pristine (-111) facet of m-ZrO2, O atom (in C9H21O3Ti; bonded to C and Ti, and to Zr of the surface; one of 2 alike) of reacted Ti(OiPr)4 (split into C9H21O3Ti (on O and Zr) and C3H7O (on Zr)), areal coverage of 0.56 per square nanometer by r2SCAN ΔSCF on r2SCAN+rVV10 geometries (remark: its lab check passed, but had no case like this; other products may be lower) -> core-level O 1s binding energy (from the vacuum level of the adsorbate-free surface, calibrated to one measured line) 536.69 eV, core-level O 1s binding-energy shift (relative to the substrate's own line) 1.54 eV, initial-state part of the O 1s shift (relative to the substrate's own line) 0.99 eV, final-state (screening) part of the O 1s shift (relative to the substrate's own line) 0.55 eV
4-atom magnesium cluster adsorbed on the α-cristobalite SiO2(101) surface bearing 2.4 trimethylsiloxy and 2.4 OH groups per nm², most stable cluster geometry obtained, surface reaction not included by DFT-PBEsol (remark: the same calculation in r2SCAN+rVV10 missed its lab check; an atom lies within the surface; includes the cost of raising sunken adatoms to the surface; a cluster changed between flat and heaped in this method; the flat form isn't level) -> binding energy per atom against isolated adatoms (positive if bound) 0.38 eV
ferroelectric orthorhombic (Pca2_1) Hf0.5Zr0.5O2(001) sandwiched between CoAl(110) electrodes under short-circuit conditions, 8 cation layers, ordered cation arrangement, CsCl-type CoAl pseudomorphic to the film, single ferroelectric domain, abrupt junctions, P relative to centrosymmetric cubic fluorite by LDA on r2SCAN+rVV10 geometries (remark: not checked against measurements; the electrode is strained by up to 6.9%; sensitive to spin) -> out-of-plane electric field in the film (negative if it opposes the polarization) 6.3 MV/cm
Al2O3 layer on the (0001) surface of GaN, O atom (bonded to 3 Al at 1.81 to 1.97 Å; 1.6 Å from the defect's centre; 3.4 Å into the amorphous Al2O3 from the interface at the N face (000-1) of GaN) at interstitial H (charge +1; 2.1 Å into the amorphous Al2O3 from the interface at the N face (000-1) of GaN) in a stack by HSE06 ΔSCF (remark: atoms' shifts narrowly missed their lab check; one small model of the interface; the glass has partly ordered; includes a wider rearrangement of the stack) -> core-level O 1s binding-energy shift (relative to the mean line inside the amorphous Al2O3 without the defect) 0.76 eV